Calculated properties

Compound; Space group; Case; Theory; Energy in RPBE above the mixture of its competing phases [meV per atom]
TlPb2CmTe4; #139; compare: mixture; RPBE against the same mixture; 52
MnCsTe2; #119; compare: mixture; RPBE against the same mixture; 150
CuBiSeCl2; #62; compare: mixture; RPBE against the same mixture; 66
Mg2TiO3(TeO3); P-3; compare: mixture; RPBE against the same mixture; 6
AlLuO3; #148; compare: mixture; RPBE against the same mixture; 23
Pt3Y2Si; #2; compare: mixture; RPBE against the same mixture; 32
Tl2Cu2SnS4; Ibam; compare: mixture; RPBE against the same mixture; 55
Zr3YSi4; #51; compare: mixture; RPBE against the same mixture; 33
MoPt2; Immm; compare: mixture; RPBE against the same mixture; -68
cubic K2SiH6; #225; compare: mixture; RPBE against the same mixture; -27
PtPdCuS3; #44; compare: mixture; RPBE against the same mixture; 7
SnHgBa; #194; compare: mixture; RPBE against the same mixture; -16
ZrThO4; #15; compare: mixture; RPBE against the same mixture; 26
Pt3Li4O8; #166; compare: mixture; RPBE against the same mixture; 31
Ti2GaNaO6; #38; compare: mixture; RPBE against the same mixture; 28
TaNCl; Pmmn; compare: mixture; RPBE against the same mixture; 58
L21 AlTaCo2; -; compare: mixture; RPBE against the same mixture; -79
K3ON3; #127; compare: mixture; RPBE against the same mixture; -12
SnPdF8; #44; compare: mixture; RPBE against the same mixture; 42
ZnLu2BaO5; #62; compare: mixture; RPBE against the same mixture; 62
Sn4Pd; #68; compare: mixture; RPBE against the same mixture; 15
Ir2Er6CaPo2; #44; compare: mixture; RPBE against the same mixture relaxed again; 66
MoCoB; Pnma; compare: mixture; RPBE against the same mixture; -22
AlNi2Si; #194; compare: mixture; RPBE against the same mixture; 2
Li2BiFe3O8; P4332; compare: mixture; RPBE against the same mixture; 44
Li2CuRe3O12; P-1; compare: mixture; RPBE against the same mixture; -60
SrN6; #70; compare: mixture; RPBE against the same mixture; 110
NaLiBe2N2; Aea2; compare: mixture; RPBE against the same mixture; 5
Sn2Ag3Y3Se8; #166; compare: mixture; RPBE against the same mixture; 46
B20 AlPd; -; compare: mixture; RPBE against the same mixture; -90
Ni7Ta7B2P5; #38; compare: mixture; RPBE against the same mixture; 30
Ti2B2C; #166; compare: mixture; RPBE against the same mixture; 4